Simulation summary

[rev-vdW-DF2 with HSE06 band edges] orthorhombic Sb2Se3, substitutional Si on the Se site, 4c Wyckoff site, 3 Sb neighbors at an average of 2.87 Å, chemical potentials referenced to the elemental phases (Δμi = 0) (remark: not checked against measurements): defect formation energy at mid-gap = 1.78 eV, defect charge state q (EF at midgap) = 2 e
[rev-vdW-DF2 on r2SCAN+rVV10 geometries] non-crystalline Si2N2O, reaction Si-N + CH3OH → Si-OCH3 + H-N of one molecule with one Si-N bond, for one 1.73 Å bond between the attacked Si (bound to 1 O, 3 N) and the leaving N (bound to 3 Si, at 93° and 156° to the bond), selected for a low-energy transition state (remark: barely checked against measurements; a learned potential made the glass; other bonds change too; probably about 0.2 eV too low, to judge by coupled cluster on molecules; includes the molecule's move from another atom, where it may react more easily; the attacked bond doesn't fully break; a higher saddle may lie on the way): ΔE‡ relative to the molecule's lowest minimum beside the bond = 1.06 eV
[r2SCAN meta-GGA] diffusion of the pair of substitutional Ta and a vacancy on Si sites along the Σ11 (113)[1-10] symmetric tilt grain boundary in fluorite NiSi2 (remark: not checked against measurements): migration activation energy Ea,m parallel to [1-10] = 2.56 eV, migration activation energy Ea,m parallel to [33-2] = 3.54 eV, lowest activation energy for migration along the boundary minus that in the bulk = 0.90 eV, migration barrier in the easiest direction minus the bulk's, plus the segregation energy = -0.75 eV
[PBEsol ΔSCF on r2SCAN geometries] baddeleyite-type HfO2, complex formed by substitutional Mg on the Hf site and substitutional In on the Hf site, charge -1, atom: O with 1 O at 1.50 Å, 1 Mg at 2.06 Å and 1 Hf at 2.21 Å, 2.1 Å from the defect (remark: such values missed their lab check; less sure, as charge may have moved towards the hole): O 1s core-level shift relative to the same site in the perfect crystal = 1.77 eV, O 1s XPS chemical shift vs. the mean of all oxygen sites in the defect-free crystal = 1.53 eV